- hexagonal Ta₄OsC₃ (space group P6₃/mmc): PBE calculated band gap E_g 0.00 eV
- Li3Al2(PO4)3 (space group P1): DD-r2SCANH calculated band gap E_g 9.90 eV